Calculated properties

We ran PBE on SrYTiB2O7 (space group R3, no. 146) and found that its largest spin moment on one atom is 0.971 μB. When Bi2FeAlO6 (space group R3, no. 146) is calculated with LDA+U, the largest spin moment on one atom is 4.218 μB. We ran r2SCAN on H4MnO2Cl2 (space group C2/m, no. 12) (remark: not the ground state) and found that its largest spin moment on one atom is 4.140 μB. When a neutral Al interstitial in Al4SiO8 (space group C2/m) (26-atom cell) is calculated with mBJ, the largest spin moment on one atom is 0.058 μB.